| Crystal | Symmetry | System | Method | Remark | Result |
|---|---|---|---|---|---|
| MoZr<sub>3</sub>C<sub>2</sub>N<sub>2</sub> | Cm | - | SevenNet-l3i5 (machine-learned potential) | - | B<sub>0</sub> 239 GPa |
| Y5Sn3 | P63/mcm | As substituting for Sn, 1 in 12 | r²SCAN | - | ΔE<sub>sub</sub> -0.9 eV |
| Pd-In compound Pd<sub>3</sub>In | P6<sub>3</sub>/mmc | (0001) facet, t<sub>film</sub> = 11.3 Å | r²SCAN+rVV10 | - | surface energy γ 1.6 J m⁻² |
| CdKN<sub>3</sub>O<sub>6</sub> | R3 | neutral N monovacancy, periodic cell with 33 atoms | EV93 | - | total spin magnetic moment of the cell 1.008 μ_B; maximum local spin moment 0.423 μ_B |
| RbCuCl<sub>3</sub> (rubidium copper chloride) | I4/mmm | - | MACE-MPA-0 (machine-learned potential) | - | enthalpy of formation -1.2 eV per atom |
| SnTiS<sub>2</sub>Se<sub>2</sub> | P-3m1 | Nb replacing Ti, 1 out of 4 | B1WC | doubtful | total spin magnetic moment of the cell 0.500 μ_B; maximum local spin moment 0.222 μ_B |
| LaPdCuSn2 | Cmme | - | HSE06 | - | average DOS within approximately ±0.4 eV of the Fermi level 0.353 states/eV per atom |
| Ni-Al compound Ni<sub>5</sub>Al | P-62m | (10-10) facet, t<sub>film</sub> = 3.7 Å | HISS | doubtful: it includes the strain energy of another functional's geometry | surface energy γ 1.5 J m⁻² |
| Ba-Ca-Mg compound BaCa<sub>2</sub>Mg | C2/m | Y replacing Ba, 1 out of 8 | PBEsol | - | average DOS within approximately ±0.4 eV of the Fermi level 1.133 states/eV per atom |
| Sc-Ti-Pt compound ScTiPt | P-62m | - | rev-vdW-DF2 | - | computed band-gap energy 0.0 eV |
| Mg-Pd-Zn compound MgPd<sub>4</sub>Zn<sub>3</sub> | P4/mmm | Pb replacing Mg, 12.5% Pb doping | PBEsol | - | average DOS within approximately ±0.4 eV of the Fermi level 0.242 states/eV per atom |
| NbWMo2Se8 | Imm2 | neutral Se vacancy (site 1 of 4), 24-atom cell | GFN1-xTB (tight binding) | doubtful: the cells may differ in a second way, such as a distortion that only some of them made, so their differences needn't come from the stated change | average DOS within approximately ±0.4 eV of the Fermi level 0.247 states/eV per atom |